First-principles data

Calculations on KSbB2O6 [Cc] with DFT-r2SCAN yield a phonon free energy F_ph(50 K) of 98 meV/atom, a phonon free energy F_ph(100 K) of 96 meV/atom, a phonon free energy F_ph(200 K) of 88 meV/atom, a phonon free energy F_ph(298 K) of 73 meV/atom, a phonon free energy F_ph(600 K) of -2 meV/atom and a phonon free energy F_ph(1000 K) of -151 meV/atom.